## Nb2TiSnS4Se4 (C2/m)
r²SCAN results
remark: doubtful: it includes the strain energy of another functional's geometry
mixing enthalpy with respect to P-3m1 NbSnS2Se2 and P-3m1 NbTiS2Se2: 23.31 meV per atom